{"formula": "low-density amorphous structure of InGaZnO4 at 5.24 grams per cubic centimetre", "case": "Zn atom (bonded to 4 O; 2.89 Å from the defect) at an O vacancy holding two H (charge 0; as two H on metals; the missing O was bonded to 2 Ga and 1 Zn; nearest metals Ga at 1.7 Å, Ga at 1.9 Å, Zn at 3.4 Å, In at 3.9 Å and Ga at 4.1 Å)", "xc": "HSE06 on r2SCAN geometries", "remark": "such values missed their lab check; a learned potential made the glass", "⁶⁷Zn quadrupole coupling constant (C_Q) [MHz]": -19.9}